Compound & Symmetry & Functional & Result \\
\hline
Y₅RuRh₂ & #55 & DFT (r2SCAN) & V_zz at the Ru nucleus -10.1 ×10²¹ V/m²; EFG asymmetry parameter η at the Ru site 0.37; magnitude of the Ru quadrupole coupling constant 113 MHz; highest Ru NQR frequency 33.0 MHz; V_zz at the Rh nucleus -3.81 ×10²¹ V/m²; EFG asymmetry parameter η at the Rh site 0.17 \\
C₂₀H₁₄ClNO₂ & #2 & r²SCAN+rVV10 & V_zz at the N nucleus -7.55 ×10²¹ V/m²; EFG asymmetry parameter η at the N site 0.11; magnitude of the N quadrupole coupling constant 3.73 MHz; highest N NQR frequency 2.90 MHz; V_zz at the Cl nucleus 35.0 ×10²¹ V/m²; EFG asymmetry parameter η at the Cl site 0.10 \\
Rb₆SrCl₈ & #225 & r²SCAN+rVV10 & V_zz at the Rb nucleus 1.98 ×10²¹ V/m²; EFG asymmetry parameter η at the Rb site 0.70; magnitude of the Rb quadrupole coupling constant 6.40 MHz; highest Rb NQR frequency 3.45 MHz; V_zz at the Sr nucleus 0.00 ×10²¹ V/m² \\
BaNiCo2F8 & P-1 & r²SCAN+U & V_zz at the Ba nucleus 18.3 ×10²¹ V/m²; EFG asymmetry parameter η at the Ba site 0.76; magnitude of the Ba quadrupole coupling constant 105 MHz; highest Ba NQR frequency 57.2 MHz; V_zz at the Ni nucleus -2.14 ×10²¹ V/m²; EFG asymmetry parameter η at the Ni site 0.40 \\
CrNbF₆ & #139 & r²SCAN+U & V_zz at the Cr nucleus -5.64 ×10²¹ V/m²; EFG asymmetry parameter η at the Cr site 0.00; magnitude of the Cr quadrupole coupling constant 20.5 MHz; highest Cr NQR frequency 10.2 MHz; V_zz at the Nb nucleus 4.89 ×10²¹ V/m²; EFG asymmetry parameter η at the Nb site 0.00 \\
Ga₂S₃ & #166 & r²SCAN+rVV10 & V_zz at the Ga nucleus 5.02 ×10²¹ V/m²; EFG asymmetry parameter η at the Ga site 0.00; magnitude of the Ga quadrupole coupling constant 20.7 MHz; highest Ga NQR frequency 10.4 MHz \\
Al2GeO5 & Pnnm & DFT (r2SCAN) & V_zz at the Ge nucleus 4.28 ×10²¹ V/m²; EFG asymmetry parameter η at the Ge site 0.82; magnitude of the Ge quadrupole coupling constant 20.3 MHz; highest Ge NQR frequency 3.18 MHz \\
LaPtGa & #187 & DFT (r2SCAN) & V_zz at the La nucleus -8.68 ×10²¹ V/m²; EFG asymmetry parameter η at the La site 0.00; magnitude of the La quadrupole coupling constant 43.2 MHz; highest La NQR frequency 9.27 MHz; V_zz at the Ga nucleus 11.7 ×10²¹ V/m²; EFG asymmetry parameter η at the Ga site 0.00 \\